Computed values

Within r²SCAN ΔSCF on r²SCAN+rVV10 geometries, a surface Hf atom (bonded to 6 O, and to O of the adsorbate; 1.8 Å below the adsorbate-free surface's top heavy atom) beside intact adsorbed tBuOH on hydroxylated m-HfO2(-111) with terminal and bridging OH coverages of 2.3 and 2.3 nm⁻² (coverage 0.76 per nm²) (remark: its lab check passed, but had no case like this; its calibration, in a metal, may not carry over; less sure for a transition metal in a compound) is found to have a Hf 4f7/2 core-level binding energy (CLBE, from the surface's pre-adsorption vacuum level, aligned to one measured peak) of 21.57 eV.